Computed values

Formula & System & Functional & DOS near E_F (about ±0.2 eV) [states/eV per atom] \\
\hline
SnTe5 & (100) film, about 11 Å thick, with Se for the outermost Te & HSE06 hybrid DFT & 0.420 \\